{"formula": "LiAgGa₂S₄", "sg": "No. 121", "case": "(001)-plane biaxial strain: +1.2%", "xc": "PET-OMat-S+D3(BJ) (machine-learned potential)", "energy relative to the unstrained cell [meV/atom]": 1.469, "mean in-plane stress, positive in tension [GPa]": 0.973}
{"formula": "Li₄PbSe₂I₂", "sg": "No. 123", "case": "+3.6% [100] uniaxial strain, lateral dimensions fixed", "xc": "GGA-PBE", "energy relative to the unstrained cell [meV/atom]": 4.307, "uniaxial stress, positive in tension [GPa]": 1.412}
{"formula": "KYS₂", "sg": "No. 166", "case": "(0001)-plane biaxial strain: -1.5%", "xc": "PET-OMat-S (machine-learned potential)", "energy relative to the unstrained cell [meV/atom]": 3.794, "mean in-plane stress, positive in tension [GPa]": -1.573}
{"formula": "Bi₃SbSeTe₅", "sg": "No. 6", "case": "-2.4% [100] uniaxial strain, lateral dimensions fixed", "xc": "GFN1-xTB (tight binding)", "energy relative to the unstrained cell [meV/atom]": 4.752, "uniaxial stress, positive in tension [GPa]": -2.250}
{"formula": "Ni₉Al₂Ge", "sg": "No. 123", "case": "(100)-plane biaxial strain: +0.75%", "xc": "SevenNet-l3i5 (machine-learned potential)", "energy relative to the unstrained cell [meV/atom]": 0.781, "mean in-plane stress, positive in tension [GPa]": 1.453}
{"formula": "Sc₅Al₂P₇", "sg": "No. 12", "case": "(010)-plane biaxial strain: +1%", "xc": "PET-OMAD-S (machine-learned potential)", "energy relative to the unstrained cell [meV/atom]": 2.662, "mean in-plane stress, positive in tension [GPa]": 2.357}
{"formula": "C54 TiGe₂", "sg": "No. 70", "case": "-0.75% uniaxial deformation along [010]", "xc": "MACE-MPA-0 (machine-learned potential)", "energy relative to the unstrained cell [meV/atom]": 0.701, "uniaxial stress, positive in tension [GPa]": -1.872}
{"formula": "TaSiC₂", "sg": "No. 186", "case": "(0001)-plane biaxial strain: +1.5%", "xc": "PET-MAD-S 1.6 (machine-learned potential)", "energy relative to the unstrained cell [meV/atom]": 6.469, "mean in-plane stress, positive in tension [GPa]": 5.442}
{"formula": "Al₂AsSb", "sg": "No. 160", "case": "ε_biax = +2.4% in the (101̄0) plane, all other strains zero", "xc": "revPBE+D3(BJ)", "energy relative to the unstrained cell [meV/atom]": 13.73, "mean in-plane stress, positive in tension [GPa]": 3.449}
{"formula": "MgO", "sg": "No. 225", "case": "+1.5% [110] uniaxial strain, lateral dimensions fixed", "xc": "rigid-ion Morse (force field)", "energy relative to the unstrained cell [meV/atom]": 1.971, "uniaxial stress, positive in tension [GPa]": 4.342}
{"formula": "TiMoN₂", "sg": "No. 174", "case": "-0.5% uniaxial deformation along [11̄00]", "xc": "PET-OMat-S (machine-learned potential)", "energy relative to the unstrained cell [meV/atom]": 0.225, "uniaxial stress, positive in tension [GPa]": -1.529}
{"formula": "MnFe2Ni9", "sg": "P-3m1", "case": "-0.75% uniaxial strain along [1-100]", "xc": "MEAM (force field)", "energy relative to the unstrained cell [meV/atom]": 0.448, "uniaxial stress, positive in tension [GPa]": -1.706}